RuNaRbO3 (C2/c) by DFT-r2SCAN → average Bader volume of Rb 23.4 Å3, average Bader volume of Na 8.5 Å3, average Bader volume of Ru 13.1 Å3, average Bader volume of O 15.1 Å3
GdNO5H2 (P2_1) by r²SCAN+rVV10 → average Bader volume of Gd 13.9 Å3, average Bader volume of N 5.2 Å3, average Bader volume of H 2.1 Å3, average Bader volume of O 13.0 Å3
Ga6Fe6U (Immm) by DFT-r2SCAN → average Bader volume of U 20.2 Å3, average Bader volume of Fe 12.6 Å3, average Bader volume of Ga 15.1 Å3
GaPt6Y (P4/mmm) by DFT-r2SCAN → average Bader volume of Y 12.0 Å3, average Bader volume of Pt 17.7 Å3, average Bader volume of Ga 10.4 Å3
CoY3La (Pm-3m) by DFT-r2SCAN → average Bader volume of La 39.4 Å3, average Bader volume of Y 24.4 Å3, average Bader volume of Co 40.3 Å3
C15H21BrO (P21) by r²SCAN+rVV10 → average Bader volume of C 7.9 Å3, average Bader volume of H 6.6 Å3, average Bader volume of O 19.2 Å3, average Bader volume of Br 35.1 Å3
Dy2PrK3S6 (C2/m) by r²SCAN+rVV10 → average Bader volume of K 20.8 Å3, average Bader volume of Pr 19.7 Å3, average Bader volume of Dy 15.9 Å3, average Bader volume of S 33.5 Å3
IrCoLi4O6 (C2) by r²SCAN+U → average Bader volume of Li 2.9 Å3, average Bader volume of Co 7.2 Å3, average Bader volume of Ir 11.1 Å3, average Bader volume of O 12.3 Å3
CaNiPt2 (R-3m) by DFT-r2SCAN → average Bader volume of Ca 12.7 Å3, average Bader volume of Ni 12.8 Å3, average Bader volume of Pt 21.3 Å3
ZrBeLi6F12 (I4_1/amd) by DFT-r2SCAN → average Bader volume of Li 3.0 Å3, average Bader volume of Be 1.3 Å3, average Bader volume of Zr 9.3 Å3, average Bader volume of F 14.0 Å3
HgCu2S (I-42d) by DFT-r2SCAN → average Bader volume of Cu 15.5 Å3, average Bader volume of Hg 31.8 Å3, average Bader volume of S 22.6 Å3
In2RhY5 (Pbam) by DFT-r2SCAN → average Bader volume of Y 19.1 Å3, average Bader volume of Rh 39.1 Å3, average Bader volume of In 41.8 Å3
AgPt2Hf (P4/mmm) by DFT-r2SCAN → average Bader volume of Hf 12.0 Å3, average Bader volume of Pt 20.2 Å3, average Bader volume of Ag 15.4 Å3
HgSrRbBr5 (C2/c) by r²SCAN+rVV10 → average Bader volume of Rb 30.2 Å3, average Bader volume of Sr 19.6 Å3, average Bader volume of Hg 26.8 Å3, average Bader volume of Br 43.7 Å3
Cs3Sr2CaF9 (P-3m1) by DFT-r2SCAN → average Bader volume of Cs 35.5 Å3, average Bader volume of Sr 16.4 Å3, average Bader volume of Ca 11.5 Å3, average Bader volume of F 17.4 Å3
InPt6Mg5 (Immm) by DFT-r2SCAN → average Bader volume of Mg 5.2 Å3, average Bader volume of Pt 24.8 Å3, average Bader volume of In 14.9 Å3
FeHfGe2 (Pbam) by DFT-r2SCAN → average Bader volume of Hf 14.0 Å3, average Bader volume of Fe 12.0 Å3, average Bader volume of Ge 18.0 Å3
ZnCeSbN (P4/nmm) by DFT-r2SCAN → average Bader volume of Ce 18.8 Å3, average Bader volume of Zn 15.7 Å3, average Bader volume of Sb 32.9 Å3, average Bader volume of N 13.5 Å3
Fe13Si2 (P-1) by DFT-r2SCAN → average Bader volume of Fe 11.2 Å3, average Bader volume of Si 13.6 Å3
MoBaOF4 (Pbcm) by r²SCAN+U → average Bader volume of Ba 23.9 Å3, average Bader volume of Mo 10.5 Å3, average Bader volume of O 13.6 Å3, average Bader volume of F 14.1 Å3
Zn2CaSi2 (I4/mmm) by DFT-r2SCAN → average Bader volume of Ca 13.8 Å3, average Bader volume of Zn 15.9 Å3, average Bader volume of Si 21.9 Å3
AgNH3I (P2_1/m) by r²SCAN+rVV10 → average Bader volume of Ag 21.9 Å3, average Bader volume of N 15.7 Å3, average Bader volume of H 4.0 Å3, average Bader volume of I 42.9 Å3
Ni3Li2TeO8 (C2/m) by r²SCAN+U → average Bader volume of Li 3.2 Å3, average Bader volume of Ni 8.1 Å3, average Bader volume of Te 8.5 Å3, average Bader volume of O 13.2 Å3
V2TlKO6 (C2/c) by DFT-r2SCAN → average Bader volume of K 20.3 Å3, average Bader volume of Tl 27.5 Å3, average Bader volume of V 7.9 Å3, average Bader volume of O 18.5 Å3
MnCa5O6 (C2/m) by r²SCAN+U → average Bader volume of Ca 11.4 Å3, average Bader volume of Mn 11.0 Å3, average Bader volume of O 15.2 Å3
PtLi2I6 (R-3) by r²SCAN+rVV10 → average Bader volume of Li 4.0 Å3, average Bader volume of Pt 18.6 Å3, average Bader volume of I 43.1 Å3
Ir3RhLa2Si4 (P-4m2) by DFT-r2SCAN → average Bader volume of La 19.4 Å3, average Bader volume of Rh 18.8 Å3, average Bader volume of Ir 23.4 Å3, average Bader volume of Si 12.1 Å3
Pd2YCa2 (P4/mbm) by DFT-r2SCAN → average Bader volume of Ca 15.0 Å3, average Bader volume of Y 26.4 Å3, average Bader volume of Pd 33.9 Å3
Zr2NiSi (Amm2) by DFT-r2SCAN → average Bader volume of Zr 15.2 Å3, average Bader volume of Ni 18.6 Å3, average Bader volume of Si 20.8 Å3
Pr4NaN2I7 (Pna2_1) by r²SCAN+rVV10 → average Bader volume of Na 9.9 Å3, average Bader volume of Pr 21.4 Å3, average Bader volume of N 16.4 Å3, average Bader volume of I 47.6 Å3
Ag6Zn6Sn (Immm) by DFT-r2SCAN → average Bader volume of Ag 18.4 Å3, average Bader volume of Zn 13.7 Å3, average Bader volume of Sn 23.6 Å3
Cu2Hf3Ge3 (Cmcm) by DFT-r2SCAN → average Bader volume of Hf 15.2 Å3, average Bader volume of Cu 13.9 Å3, average Bader volume of Ge 19.1 Å3